Calculated properties

transition-state theory on r2SCAN+rVV10 predicts that the reaction [C2H3O2]* + HfCpCl3 → Cl* + [C2H3O2]Hf(C5H5)Cl2* (HfCpCl3 = trichloro(cyclopentadienyl)hafnium) at a full inhibitor layer of acetic acid (bound by AcOH → C2H3O2* + ½ H2; 7.4 per nm²) on clean W(110) (1.48 nm² slab cell, gas phase at 10 Pa) (remark: not checked against measurements; from a constrained structure, not a true saddle; the final products' energy is unknown; with estimated vibrations) has a log10 of the net turnover frequency in s⁻¹ at 150 °C, neglecting competing reactions of -49.4, a log10 of the net turnover frequency in s⁻¹ at 250 °C, neglecting competing reactions of -40.3 and a log10 of the net turnover frequency in s⁻¹ at 350 °C, neglecting competing reactions of -34.1.